Simulation summary

crystal	symmetry	method	remark	alloy formation enthalpy from the P63/mmc parent compounds BaO and SrO [meV per atom]
orthorhombic BaSrO₂	Pmma	PBEsol	doubtful: two programs disagree under PBEsol	36.40